Calculated properties

formula  space group  case  theory  remark  result
Sc3Ru2PdIn3  P-62m, hexagonal  (10-10) surface, thickness t = 19.8 Å  MS-PBEl  doubtful: it includes the strain energy of another functional's geometry  γ_surf 1.48 J/m²
Sc5Si2Te2  -  film with its surfaces parallel to the (001) planes, around 11 Å in thickness, indices relative to the ordered structure's axes, outermost Sc exchanged for Y  r2SCAN  -  calculated energy band gap 0.00 eV
RhZn2Al6  P31m, trigonal  neutral zinc on the aluminum site (13-fold site), 27-atom supercell, referenced to the pure elements  PET-OMat-S (machine-learned potential)  -  formation energy E_f 0.06 eV
HfZrCoSi2  C2/m  -  r2SCAN  -  average DOS within approximately ±0.2 eV of the Fermi level 0.635 states/eV per atom